Calculated properties

* tetragonal PdPtS2 (I4122, tetragonal), (114) surface: r2SCAN meta-GGA surface energy 0.98 J/m^2
* orthorhombic WCoB (Pnma, orthorhombic), (001) surface, no spin: r2SCAN meta-GGA surface energy 3.81 J/m^2
* triclinic TlBaYSi3O9 (P-1, triclinic): HSE06 hybrid DFT calculated bandgap energy 5.32 eV
* cubic Ni3Sb (Pm-3m, cubic): r2SCAN meta-GGA (remark: the magnetic order is undecided) E(lowest non-FM order) − E(FM) 1 meV per magnetic atom
* tetragonal Ca2CuZnAl2Sb2O12 (P42/n, tetragonal): Slack's formula on r2SCAN's elastic constants κ_lat at room temperature from Slack's equation 11.3 W/(m·K)
* hexagonal Ba3GaN3 (P63/m, hexagonal), temperature: 900, bands: hse06, carriers: electrons, doping: 19: phonons at Γ and the response to a field (r2SCAN) static relative permittivity supplied to AMSET 19.1, ħω_po 40 meV
* orthorhombic Dy5Ga2Sn9 (Immm, orthorhombic), (118) surface: r2SCAN meta-GGA surface energy 0.85 J/m^2
* orthorhombic Nb3Mo2Tc3 (Pmmm, orthorhombic): r2SCAN meta-GGA enthalpy of formation -0.28 eV atom⁻¹
* triclinic Li16Hf8WMo7O48 (P1, triclinic): r2SCAN+U mass density 6.17 g cm⁻³, decomposition energy (negative if stable) 88 meV atom⁻¹
* monoclinic BeSi3B21P3 (Pm, monoclinic): r2SCAN meta-GGA mean atomic volume 9.6 Å³/atom
* orthorhombic CoPt2 (Cmcm, orthorhombic), double counting: fixed, bands: r2scan, kelvin: 600: r2SCAN+DMFT at 600 K with a fixed double counting, paramagnetic, with an assumed rate for phonons DMFT resistivity at 600 K 42 μΩ cm
* Mg3P8 (C2): r2SCAN meta-GGA enthalpy of formation -0.43 eV atom⁻¹
* monoclinic Cu5AlSi (Cm, monoclinic): r2SCAN meta-GGA B0 157 GPa
* CsYMnS3 (Cmcm): r2SCAN+rVV10 calculated bandgap energy 2.08 eV
* orthorhombic MnAs2 (I212121, orthorhombic): r2SCAN meta-GGA mass density 5.07 g cm⁻³, decomposition energy (negative if stable) 150 meV atom⁻¹, cohesive energy (E_coh) 3.14 eV atom⁻¹
* rhombohedral LaThSc2Bi2Sb2 (R-3m, rhombohedral): r2SCAN meta-GGA mean atomic volume 30.4 Å³/atom